DFT results

1. Mg3ZnSi2O8 (#164): r2SCAN (remark: doubtful) hole effective mass mh* harmonically averaged over directions 1.963 m_e
2. Mg3SSe2 (#156): WC hole effective mass mh* harmonically averaged over directions 0.823 m_e
3. MgHg3Se4 (#215): MGGAC hole effective mass mh* harmonically averaged over directions 0.273 m_e
4. CsRbHfCl4Br2 (#119): r2SCAN+rVV10 (remark: doubtful) hole effective mass mh* harmonically averaged over directions 1.322 m_e
5. HfThF8 (#119): PBEsol (remark: doubtful) hole effective mass mh* harmonically averaged over directions 3.082 m_e
6. strontium zincate (SrZnO2) (#166): r2SCAN+D4 hole effective mass mh* harmonically averaged over directions 1.388 m_e
7. HgZn3S2Se2 (#25): PBEsol hole effective mass mh* harmonically averaged over directions 0.206 m_e, Voigt–Reuss–Hill shear modulus 25.58 GPa, E_Hill 68.09 GPa, Poisson's ratio (Hill) 0.331, vL (polycrystal) 4.180 km s⁻¹
8. Ga2BP3 (#119): r2SCAN hole effective mass mh* harmonically averaged over directions 0.243 m_e
9. MgZnGe2As4 (I-4): r2SCAN-L hole effective mass mh* harmonically averaged over directions 0.121 m_e, excess enthalpy over a mechanical mixture of I-42d MgGeAs2 and I-42d ZnGeAs2 9.165 meV per atom
10. Sc2O2Se (#164): rVV10 hole effective mass mh* harmonically averaged over directions 0.490 m_e, Voigt–Reuss–Hill shear modulus 68.32 GPa, E_Hill 173.9 GPa, stiffness matrix element C11 209.0 GPa, stiffness matrix element C12 88.51 GPa
11. LiBrF2 (#194): rMGGAC hole effective mass mh* harmonically averaged over directions 1.051 m_e
12. Gd3RbK2S6 (#12): v2-sregTM hole effective mass mh* harmonically averaged over directions 0.530 m_e, maximum local spin moment 6.795 μB